[r²SCAN on HSE06 geometries] zinc blende Si0.5Ge0.5, substitutional yttrium on the silicon site (Y_Si), an ordered alloy, charge 0, spin 1/2, about Cs symmetry, nucleus: Si with 4 Ge at 2.37 to 2.42 Å, 2.37 Å from the atom with the most spin, mean of 2 alike (remark: sensitive to the k-mesh): Voronoi spin population of the atom = 0.015 electrons
[PBEsol on HSE06 geometries] monoclinic hafnia, calcium–nitrogen complex (Ca_Hf–N_O), charge +1, spin 1, on the O site with 3 Hf at a mean 2.08 Å, about C1 symmetry, nucleus: Hf with 7 O at 2.06 to 2.30 Å and 1 N at 2.93 Å, 2.93 Å from the atom with the most spin: Voronoi spin population of the atom = 0.009 electrons
[r²SCAN on HSE06 geometries] silicon-I, magnesium interstitial defect (Mg_i), charge +1, spin 1/2, about Td symmetry, nucleus: Si with 4 Si at 2.35 to 2.36 Å, 7.09 Å from the atom with the most spin, mean of 12 alike (remark: probably depends on the cell's size; sensitive to the k-mesh): Voronoi spin population of the atom = 0.005 electrons
[r²SCAN on HSE06 geometries] cubic diamond (carbon), titanium on a lattice site (Ti_C), charge +1, spin 1/2, about C1 symmetry, nucleus: Ti with 12 C at 1.81 to 2.61 Å, part of the defect and with the most spin: Voronoi spin population of the atom = 0.153 electrons
[r²SCAN on HSE06 geometries] 4H-silicon carbide, substitutional chlorine on the carbon site complexed with substitutional vanadium on the silicon site, 4H polytype, charge -1, spin 3/2, on the hexagonal site of C and the hexagonal site of Si, about Cs symmetry, nucleus: Cl with 2 Si at 2.19 to 2.20 Å and 1 V at 2.34 Å, part of the defect, 2.34 Å from the atom with the most spin: Voronoi spin population of the atom = 0.105 electrons
[PBEsol on HSE06 geometries] zinc blende indium(III) phosphide (space group F-43m, cubic), substitutional gallium on the phosphorus site (Ga_P), charge -1, spin 1/2, about C1 symmetry, nucleus: In with 1 Ga at 2.53 Å and 3 P at 2.57 to 2.61 Å, 2.53 Å from the atom with the most spin: Voronoi spin population of the atom = 0.026 electrons
[DD-PBE0 on HSE06 geometries] zinc-blende GaP (space group F-43m), Ga on P's site, charge +1, spin 3/2, about Td symmetry, nucleus: Ga with 4 Ga at 2.54 to 2.56 Å, part of the defect and with the most spin (remark: the ground state is unsure): Voronoi spin population of the atom = 0.823 electrons
[PBEsol on HSE06 geometries] diamond-cubic germanium, bismuth–vacancy pair (E center) (Bi_Ge–V_Ge), at the measured lattice, charge 0, spin 1/2, about Cs symmetry, nucleus: Ge with 4 Ge at 2.44 to 2.46 Å, 4.18 Å from the atom with the most spin, mean of 2 alike (remark: probably depends on the cell's size; sensitive to the k-mesh): Voronoi spin population of the atom = 0.015 electrons